DFT results

film of InSe(0001) (P6_3/mmc) on CaF2(111) (Fm-3m)
functional: r²SCAN+rVV10 with HSE06 band edges
VBO (InSe relative to CaF2): 4.00 eV
CBO (InSe relative to CaF2): -4.37 eV

film of CsF(100) (Fm-3m) on SiO2(100) (P4_12_12)
functional: r²SCAN+rVV10 with HSE06 band edges
VBO (CsF relative to SiO2): 0.387 eV
CBO (CsF relative to SiO2): 0.177 eV

film of MgS(100) (Fm-3m) on Cs2Se3(010) (Cmc2_1)
functional: r²SCAN+rVV10 with HSE06 band edges
VBO (MgS relative to Cs2Se3): -0.587 eV
CBO (MgS relative to Cs2Se3): 1.61 eV

film of CaSe(100) (Fm-3m) on SnO2(110) (P4_2/mnm)
functional: r²SCAN+rVV10 with HSE06 band edges
VBO (CaSe relative to SnO2): 2.34 eV
CBO (CaSe relative to SnO2): 2.33 eV

film of CsBr(110) (Pm-3m) on CdS(11-20) (P6_3mc)
functional: r²SCAN+rVV10 with HSE06 band edges
VBO (CsBr relative to CdS): -0.579 eV
CBO (CsBr relative to CdS): 2.80 eV

film of CaWO4(112) (I4_1/a) on BaGeF6(10-10) (R-3m), coincidence cell 2
functional: r²SCAN+rVV10 with HSE06 band edges
VBO (CaWO4 relative to BaGeF6): 2.46 eV
CBO (CaWO4 relative to BaGeF6): -0.511 eV

P63/mmc MoS2(0001) on P-4m2 AlInAs2(112) [zincblende (110)]
functional: r²SCAN+rVV10 with HSE06 band edges
VBO (MoS2 relative to AlInAs2): -0.288 eV
CBO (MoS2 relative to AlInAs2): -0.240 eV

film of BaS(100) (Fm-3m) on CaWO4(001) (I4_1/a)
functional: r²SCAN+rVV10 with HSE06 band edges
VBO (BaS relative to CaWO4): 3.11 eV
CBO (BaS relative to CaWO4): 0.595 eV

Fm-3m MgSe(100) on Pnma Ba3GeO(010)
functional: r²SCAN+rVV10 with HSE06 band edges
VBO (MgSe relative to Ba3GeO): -2.27 eV
CBO (MgSe relative to Ba3GeO): -0.314 eV

film of GaAs(111)B (F-43m) on TlSbTe2(0001) (R-3m)
functional: r²SCAN+rVV10 with HSE06 band edges
VBO (GaAs relative to TlSbTe2): -0.0362 eV
CBO (GaAs relative to TlSbTe2): 1.16 eV

film of CdS(110) (F-43m) on BeSe(110) (F-43m)
functional: r²SCAN+rVV10 with HSE06 band edges
VBO (CdS relative to BeSe): -0.356 eV
CBO (CdS relative to BeSe): -1.58 eV

P21/c La2SiO5(010) on F-43m DyNiSb(100)
functional: r²SCAN+rVV10 with HSE06 band edges
remark: 4f levels left out
VBO (La2SiO5 relative to DyNiSb): -3.98 eV
CBO (La2SiO5 relative to DyNiSb): 1.83 eV

film of CuBS2(110) (I-42d) on MoSe2(0001) (P6_3/mmc)
functional: r²SCAN+rVV10 with HSE06 band edges
VBO (CuBS2 relative to MoSe2): -0.764 eV
CBO (CuBS2 relative to MoSe2): 0.571 eV

film of La3TaO7(100) (Cmcm) on Bi2GeO5(100) (Cmc2_1)
functional: r²SCAN+rVV10 with HSE06 band edges
VBO (La3TaO7 relative to Bi2GeO5): 1.01 eV
CBO (La3TaO7 relative to Bi2GeO5): 2.40 eV

film of HfO2(10-1) (P2_1/c) on MgGeN2(100) (Pna2_1)
functional: r²SCAN+rVV10 with HSE06 band edges
VBO (HfO2 relative to MgGeN2): -0.855 eV
CBO (HfO2 relative to MgGeN2): 0.644 eV

Pmc21 AlGaN2(010) [wurtzite (10-10)] on Pnnm InS(101)
functional: r²SCAN+rVV10 with HSE06 band edges
VBO (AlGaN2 relative to InS): -1.16 eV
CBO (AlGaN2 relative to InS): 1.34 eV

film of ZrSe2(0001) (P-3m1) on Tl2PtCl6(111) (Fm-3m)
functional: r²SCAN+rVV10 with HSE06 band edges
VBO (ZrSe2 relative to Tl2PtCl6): 1.18 eV
CBO (ZrSe2 relative to Tl2PtCl6): -0.532 eV

film of ZnSiN2(010) (Pna2_1) on YScO3(110) (Pnma)
functional: r²SCAN+rVV10 with HSE06 band edges
VBO (ZnSiN2 relative to YScO3): 1.34 eV
CBO (ZnSiN2 relative to YScO3): -0.0876 eV

film of ZnCO3(10-14) (R-3c) on La2Pd2O5(111) (P4_2/m)
functional: r²SCAN+rVV10 with HSE06 band edges
VBO (ZnCO3 relative to La2Pd2O5): -1.68 eV
CBO (ZnCO3 relative to La2Pd2O5): 1.30 eV

Fm-3m RbH(110) on Aea2 Si2CN4(100)
functional: r²SCAN+rVV10 with HSE06 band edges
VBO (RbH relative to Si2CN4): 2.30 eV
CBO (RbH relative to Si2CN4): 0.429 eV

film of ScPO4(110) (I4_1/amd) on ZrO2(110) (P2_1/c)
functional: r²SCAN+rVV10 with HSE06 band edges
VBO (ScPO4 relative to ZrO2): -0.877 eV
CBO (ScPO4 relative to ZrO2): 0.630 eV

P42/m La2Pd2O5(100) on P-3m1 La2O3(0001)
functional: r²SCAN+rVV10 with HSE06 band edges
VBO (La2Pd2O5 relative to La2O3): 0.376 eV
CBO (La2Pd2O5 relative to La2O3): -2.04 eV

film of Y6WO12(01-12) (R-3) on Ag3PS4(110) (Pmn2_1)
functional: r²SCAN+rVV10 with HSE06 band edges
VBO (Y6WO12 relative to Ag3PS4): -2.15 eV
CBO (Y6WO12 relative to Ag3PS4): -0.0292 eV

P63/mmc InGaO3(0001) on Immm Sr2PdO3(101)
functional: r²SCAN+rVV10 with HSE06 band edges
VBO (InGaO3 relative to Sr2PdO3): -2.05 eV
CBO (InGaO3 relative to Sr2PdO3): -0.782 eV

film of BaHBr(001) (P4/nmm) on CuGaS2(110) (I-42d)
functional: r²SCAN+rVV10 with HSE06 band edges
VBO (BaHBr relative to CuGaS2): -0.479 eV
CBO (BaHBr relative to CuGaS2): 1.42 eV

film of CdTe(110) (F-43m) on Ca3AsN(001) (Pnma), coincidence cell 2
functional: r²SCAN+rVV10 with HSE06 band edges
VBO (CdTe relative to Ca3AsN): -1.04 eV
CBO (CdTe relative to Ca3AsN): -1.37 eV

film of HfZrO4(001) (P2_1) [ferroelectric hafnia (100)] on TaON(100) (P2_1/c), coincidence cell 2
functional: r²SCAN+rVV10 with HSE06 band edges
VBO (HfZrO4 relative to TaON): -1.03 eV
CBO (HfZrO4 relative to TaON): 1.61 eV

R-3 Ba2BiSbO6(10-14) on C2/m SrBi2O4(100)
functional: r²SCAN+rVV10 with HSE06 band edges
VBO (Ba2BiSbO6 relative to SrBi2O4): 0.294 eV
CBO (Ba2BiSbO6 relative to SrBi2O4): -0.538 eV

film of 4H SiC(10-10) on AlGaN2(010) (Pmc2_1) [wurtzite (10-10)]
functional: r²SCAN+rVV10 with HSE06 band edges
VBO (SiC relative to AlGaN2): 1.03 eV
CBO (SiC relative to AlGaN2): -0.220 eV

film of HoNiSb(110) (F-43m) on ZrS3(001) (P2_1/m)
functional: r²SCAN+rVV10 with HSE06 band edges
remark: 4f levels left out
VBO (HoNiSb relative to ZrS3): 1.44 eV
CBO (HoNiSb relative to ZrS3): -0.115 eV

film of RuSi(100) (P2_13) on Ga3PO7(11-20) (R3m)
functional: r²SCAN+rVV10 with HSE06 band edges
VBO (RuSi relative to Ga3PO7): 3.18 eV
CBO (RuSi relative to Ga3PO7): -1.59 eV

film of GaN(110) (F-43m) on SrZrN2(10-14) (R-3m)
functional: r²SCAN+rVV10 with HSE06 band edges
VBO (GaN relative to SrZrN2): -1.09 eV
CBO (GaN relative to SrZrN2): 0.768 eV